Simulation summary

crystal & symmetry & theory & remark & highest optical phonon frequency at Γ [cm-1] \\
\hline
AgCuPdBi & F-43m & r2SCAN & without LO-TO splitting & 123 \\